## Zn/GaSe monolayer with one upper-face Se monovacancy (one Zn atom, no substrate)
RPBE on r²SCAN+rVV10 geometries results
remark: the same calculation in r2SCAN+rVV10 missed its lab check; may not be converged; a lower state that displaces an atom of the sheet isn't counted
binding energy (at its deepest site, against the free atom, positive if bound): -0.11 eV
energy relative to an adatom on the pristine sheet (at its deepest site): 0.00 eV

## W adatom on pristine freestanding monolayer h-BN
r²SCAN+rVV10 results
remark: this method missed its lab check
binding energy (at its deepest site, against the free atom, positive if bound): 0.34 eV
energy relative to the free atom (at the transition state for passing through): 4.04 eV
energy relative to bulk W (at its deepest site): 8.02 eV
energy relative to bulk W (at the transition state for passing through): 12.40 eV

## one vanadium atom on a suspended hexagonal BN single layer with one boron monovacancy
HSE06+rVV10 on r²SCAN+rVV10 geometries results
remark: the same calculation in r2SCAN+rVV10 missed its lab check
binding energy (at its deepest site, against the free atom, positive if bound): 10.46 eV
energy relative to the free atom (at the transition state for passing through): -9.26 eV
energy relative to an adatom on the pristine sheet (at its deepest site): -9.91 eV
energy relative to an adatom on the pristine sheet (at the transition state for passing through): -8.71 eV

## Mo single atom on defective free-standing graphene with one C vacancy
r²SCAN+rVV10 results
remark: this method missed its lab check
binding energy (at its deepest site, against the free atom, positive if bound): 7.02 eV
energy relative to the free atom (at the transition state for passing through): -2.63 eV
energy relative to bulk Mo (at its deepest site): -1.03 eV
energy relative to bulk Mo (at the transition state for passing through): 3.36 eV
energy relative to an adatom on the pristine sheet (at its deepest site): -6.72 eV
energy relative to an adatom on the pristine sheet (at the transition state for passing through): -2.33 eV

## cubic Mo (molybdenum) (Im-3m), complex of substitutional Al_Mo with off-centre F_Mo, 108-site cell, d_pair = 3.33 Å, site-to-site distance 2.73 Å, 1 host neighbor in common, CN(F–Mo) = 5
RPBE on rescaled r²SCAN geometries results
remark: the same calculation in r2SCAN missed its lab check on indium's pairs in Cu and Ag; may include binding to the vacancy beside F; may not be converged with the k-mesh
binding energy (positive if they attract): 0.040 eV

## cubic Cu (copper) (Fm-3m), substitutional In-Pt pair (both on Cu sites), 4.41 Å pair in a 108-site cell, parent sites 4.37 Å apart, 2 host atoms common to both first shells
RPBE on rescaled r²SCAN geometries results
remark: the same calculation in r2SCAN missed its lab check on indium's pairs in Cu and Ag
binding energy (positive if they attract): 0.027 eV

## one Ti atom on free-standing monolayer 1T-ZrS2 with two S vacancies, one in each face and as close as they can be
r²SCAN+rVV10 results
remark: this method missed its lab check; includes a lasting relaxation of the sheet; the empty opening is metastable
binding energy (at its deepest site, against the free atom, positive if bound): 4.78 eV
energy relative to the free atom (at the transition state for passing through): -3.08 eV
energy relative to bulk Ti (at its deepest site): 0.09 eV
energy relative to bulk Ti (at the transition state for passing through): 1.80 eV
energy relative to an adatom on the pristine sheet (at its deepest site): -0.19 eV
energy relative to an adatom on the pristine sheet (at the transition state for passing through): 1.51 eV

## Rh single atom on free-standing 1H-phase MoS2 monolayer with one Re dopant occupying one Mo site
HSE06+rVV10 on r²SCAN+rVV10 geometries results
remark: the same calculation in r2SCAN+rVV10 missed its lab check
binding energy (at its deepest site, against the free atom, positive if bound): 3.55 eV
energy relative to the free atom (at the transition state for passing through): 0.33 eV
energy relative to an adatom on the pristine sheet (at its deepest site): -0.91 eV
energy relative to an adatom on the pristine sheet (at the transition state for passing through): 2.97 eV

## one Cr atom on free-standing monolayer 1T-TiS2 with two S vacancies, one in each face and as close as they can be
RPBE on r²SCAN+rVV10 geometries results
remark: the same calculation in r2SCAN+rVV10 missed its lab check; includes a lasting relaxation of the sheet; the empty opening is metastable; a lower state that displaces an atom of the sheet isn't counted; a site away from the opening is lower
binding energy (at its deepest site, against the free atom, positive if bound): 2.65 eV
energy relative to an adatom on the pristine sheet (at its deepest site): 0.24 eV

## single Cu atom on freestanding pristine monolayer 1T-PtSe2
HSE06+rVV10 on r²SCAN+rVV10 geometries results
remark: the same calculation in r2SCAN+rVV10 missed its lab check
binding energy (at its deepest site, against the free atom, positive if bound): 1.75 eV
energy relative to the free atom (at the transition state for passing through): -0.19 eV

## one Sn atom on free-standing monolayer 1H-WS2 with a vacancy of one W and three of its S neighbours (cut from the upper face)
rev-vdW-DF2 on r²SCAN+rVV10 geometries results
remark: the same calculation in r2SCAN+rVV10 missed its lab check
binding energy (at its deepest site, against the free atom, positive if bound): 3.25 eV
energy relative to the free atom (at the transition state for passing through): -2.26 eV
energy relative to an adatom on the pristine sheet (at its deepest site): -2.22 eV
energy relative to an adatom on the pristine sheet (at the transition state for passing through): -1.23 eV

## one Na atom on freestanding single-layer graphene hosting a DV(555-777) defect
rev-vdW-DF2 on r²SCAN+rVV10 geometries results
remark: the same calculation in r2SCAN+rVV10 missed its lab check
binding energy (at its deepest site, against the free atom, positive if bound): 1.91 eV
energy relative to the free atom (at the transition state for passing through): 7.16 eV
energy relative to an adatom on the pristine sheet (at its deepest site): -1.20 eV
energy relative to an adatom on the pristine sheet (at the transition state for passing through): 7.87 eV

## Cr/InSe monolayer with one upper-face Se monovacancy (one Cr atom, no substrate)
r²SCAN+rVV10 results
remark: this method missed its lab check
binding energy (at its deepest site, against the free atom, positive if bound): 2.58 eV
energy relative to the free atom (at the transition state for passing through): -1.34 eV
energy relative to bulk Cr (at its deepest site): 1.17 eV
energy relative to bulk Cr (at the transition state for passing through): 2.40 eV
energy relative to an adatom on the pristine sheet (at its deepest site): -1.19 eV
energy relative to an adatom on the pristine sheet (at the transition state for passing through): 0.05 eV

## one Sb atom on free-standing monolayer 1H-WS2 with two S vacancies, one in each face and as close as they can be
rev-vdW-DF2 on r²SCAN+rVV10 geometries results
remark: the same calculation in r2SCAN+rVV10 missed its lab check; a lower state that displaces an atom of the sheet isn't counted
binding energy (at its deepest site, against the free atom, positive if bound): 2.77 eV
energy relative to an adatom on the pristine sheet (at its deepest site): -2.48 eV

## single Cu atom on freestanding pristine monolayer 1T-TiS2
r²SCAN+rVV10 results
remark: this method missed its lab check
binding energy (at its deepest site, against the free atom, positive if bound): 3.58 eV
energy relative to the free atom (at the transition state for passing through): -1.48 eV
energy relative to bulk Cu (at its deepest site): 0.56 eV
energy relative to bulk Cu (at the transition state for passing through): 2.65 eV

## one V atom on free-standing graphene with a Stone-Wales defect
RPBE on r²SCAN+rVV10 geometries results
remark: the same calculation in r2SCAN+rVV10 missed its lab check
binding energy (at its deepest site, against the free atom, positive if bound): 1.76 eV
energy relative to the free atom (at the transition state for passing through): 0.94 eV
energy relative to an adatom on the pristine sheet (at its deepest site): -1.10 eV
energy relative to an adatom on the pristine sheet (at the transition state for passing through): 1.60 eV

## one Sb atom on free-standing monolayer h-BN with a single N vacancy
r²SCAN+rVV10 results
remark: this method missed its lab check
binding energy (at its deepest site, against the free atom, positive if bound): 4.30 eV
energy relative to the free atom (at the transition state for passing through): 2.33 eV
energy relative to bulk Sb (at its deepest site): -1.51 eV
energy relative to bulk Sb (at the transition state for passing through): 5.12 eV
energy relative to an adatom on the pristine sheet (at its deepest site): -4.13 eV
energy relative to an adatom on the pristine sheet (at the transition state for passing through): 2.49 eV

## isolated Na atom on defective free-standing ML 1H-WS2 (one V_S, upper S sublayer)
r²SCAN+rVV10 results
remark: this method missed its lab check
binding energy (at its deepest site, against the free atom, positive if bound): 2.19 eV
energy relative to the free atom (at the transition state for passing through): 6.44 eV
energy relative to bulk Na (at its deepest site): -1.06 eV
energy relative to bulk Na (at the transition state for passing through): 7.58 eV
energy relative to an adatom on the pristine sheet (at its deepest site): -1.15 eV
energy relative to an adatom on the pristine sheet (at the transition state for passing through): 7.49 eV

## single K atom on freestanding pristine monolayer GaS
rev-vdW-DF2 on r²SCAN+rVV10 geometries results
remark: the same calculation in r2SCAN+rVV10 missed its lab check
binding energy (at its deepest site, against the free atom, positive if bound): 1.15 eV
energy relative to the free atom (at the transition state for passing through): 2.79 eV

## single Cs atom on freestanding 1H-MoS2 monolayer with an S divacancy formed by removing the top and bottom S atoms of one column
r²SCAN+rVV10 results
remark: this method missed its lab check
binding energy (at its deepest site, against the free atom, positive if bound): 3.26 eV
energy relative to the free atom (at the transition state for passing through): 5.42 eV
energy relative to bulk Cs (at its deepest site): -2.48 eV
energy relative to bulk Cs (at the transition state for passing through): 6.20 eV
energy relative to an adatom on the pristine sheet (at its deepest site): -1.08 eV
energy relative to an adatom on the pristine sheet (at the transition state for passing through): 7.60 eV

## one Ni atom on free-standing pristine monolayer h-BN, at 6% biaxial tension
rev-vdW-DF2 on r²SCAN+rVV10 geometries results
remark: the same calculation in r2SCAN+rVV10 missed its lab check
binding energy (at its deepest site, against the free atom, positive if bound): 1.54 eV
energy relative to the free atom (at the transition state for passing through): 0.70 eV

## one Ga atom on unsupported monolayer h-BN with a di-vacancy defect
rev-vdW-DF2 on r²SCAN+rVV10 geometries results
remark: the same calculation in r2SCAN+rVV10 missed its lab check
binding energy (at its deepest site, against the free atom, positive if bound): 6.02 eV
energy relative to an adatom on the pristine sheet (at its deepest site): -5.71 eV

## one Ir adatom on free-standing graphene with an isolated C vacancy at a biaxial tensile strain of 4%
rev-vdW-DF2 on r²SCAN+rVV10 geometries results
remark: the same calculation in r2SCAN+rVV10 missed its lab check
binding energy (at its deepest site, against the free atom, positive if bound): 10.53 eV
energy relative to the free atom (at the transition state for passing through): -8.88 eV
energy relative to an adatom on the pristine sheet (at its deepest site): -8.70 eV
energy relative to an adatom on the pristine sheet (at the transition state for passing through): -7.05 eV

## one Cr atom on substrate-free monolayer 1H-MoSe2 with a Mo-centred vacancy complex that includes all six Se neighbours, three from each face
HSE06+rVV10 on r²SCAN+rVV10 geometries results
remark: the same calculation in r2SCAN+rVV10 missed its lab check; the empty opening is metastable; a lower state that displaces an atom of the sheet isn't counted
binding energy (at its deepest site, against the free atom, positive if bound): 4.14 eV
energy relative to an adatom on the pristine sheet (at its deepest site): -3.11 eV

## one Li atom on free-standing monolayer 1H-MoS2 with two S vacancies, one in each face and as close as they can be
HSE06+rVV10 on r²SCAN+rVV10 geometries results
remark: the same calculation in r2SCAN+rVV10 missed its lab check
binding energy (at its deepest site, against the free atom, positive if bound): 2.81 eV
energy relative to an adatom on the pristine sheet (at its deepest site): -0.88 eV

## single Al atom on freestanding pristine monolayer 1H-WSe2
RPBE on r²SCAN+rVV10 geometries results
remark: the same calculation in r2SCAN+rVV10 missed its lab check
binding energy (at its deepest site, against the free atom, positive if bound): 0.38 eV
energy relative to the free atom (at the transition state for passing through): 2.16 eV

## one Y atom on free-standing graphene with a divacancy rebuilt as three pentagons and three heptagons
r²SCAN+rVV10 results
remark: this method missed its lab check; an electronic state is unsure
binding energy (at its deepest site, against the free atom, positive if bound): 4.18 eV
energy relative to the free atom (at the transition state for passing through): 2.05 eV
energy relative to bulk Y (at its deepest site): 0.16 eV
energy relative to bulk Y (at the transition state for passing through): 6.38 eV
energy relative to an adatom on the pristine sheet (at its deepest site): -2.43 eV
energy relative to an adatom on the pristine sheet (at the transition state for passing through): 3.80 eV

## one Hf atom on free-standing monolayer 1H-WS2 with two S vacancies, one in each face and as close as they can be
RPBE on r²SCAN+rVV10 geometries results
remark: the same calculation in r2SCAN+rVV10 missed its lab check
binding energy (at its deepest site, against the free atom, positive if bound): 4.72 eV
energy relative to the free atom (at the transition state for passing through): 0.78 eV
energy relative to an adatom on the pristine sheet (at its deepest site): -3.39 eV
energy relative to an adatom on the pristine sheet (at the transition state for passing through): 2.11 eV

## Mn adatom on free-standing 1L 1H-WS2 with a V_W + 3V_S defect complex of adjacent sites, cut from the upper face
r²SCAN+rVV10 results
remark: this method missed its lab check
binding energy (at its deepest site, against the free atom, positive if bound): 4.53 eV
energy relative to bulk Mn (at its deepest site): -1.07 eV
energy relative to an adatom on the pristine sheet (at its deepest site): -3.90 eV

## Ir adatom on freestanding pristine h-BN monolayer, biaxially stretched by 6%
HSE06+rVV10 on r²SCAN+rVV10 geometries results
remark: the same calculation in r2SCAN+rVV10 missed its lab check
binding energy (at its deepest site, against the free atom, positive if bound): 1.46 eV
energy relative to the free atom (at the transition state for passing through): 0.70 eV

## one Au atom on free-standing monolayer 1H-WS2 with O in place of one S of the upper face
HSE06+rVV10 on r²SCAN+rVV10 geometries results
remark: the same calculation in r2SCAN+rVV10 missed its lab check
binding energy (at its deepest site, against the free atom, positive if bound): 0.73 eV
energy relative to the free atom (at the transition state for passing through): 5.78 eV
energy relative to an adatom on the pristine sheet (at its deepest site): 0.00 eV
energy relative to an adatom on the pristine sheet (at the transition state for passing through): 6.51 eV

## Nb on free-standing graphene with an N_4 divacancy (N substituting rim carbons)
HSE06+rVV10 on r²SCAN+rVV10 geometries results
remark: the same calculation in r2SCAN+rVV10 missed its lab check
binding energy (at its deepest site, against the free atom, positive if bound): 7.98 eV
energy relative to the free atom (at the transition state for passing through): -7.13 eV
energy relative to an adatom on the pristine sheet (at its deepest site): -6.78 eV
energy relative to an adatom on the pristine sheet (at the transition state for passing through): -5.93 eV